tetragonal silicon carbide (SiC) (space group P4₂/mnm, No. 136)
functional: SevenNet-l3i5 (machine-learned potential)
formation energy: -0.22 eV per atom
experiment: SiC (3C, F-43m): formation enthalpy -62.7 kJ/mol (298 K)

tetragonal platinum(II) sulfide (PtS) (space group P4₂/m, No. 84), +1.5% (001) biaxial strain, out-of-plane dimension fixed
functional: r2SCAN
remark: without LO-TO splitting
highest zone-center phonon frequency: 428 cm⁻¹

cubic CrRh₃ (space group Pm3̄m, No. 221)
functional: rVV10+SOC
theoretical band gap: 0.00 eV

monoclinic HgPb₂Sn₃Te₆ (space group C2/m, No. 12)
functional: PET-OMat-S (machine-learned potential)
bulk modulus: 36 GPa